DFT results

Bi3AsS3 (P21/m) was studied in HSE06 hybrid DFT, where its computed minimum direct band gap equals 0.70 eV and its bandgap calculated with spin–orbit coupling (SOC) equals 0.00 eV.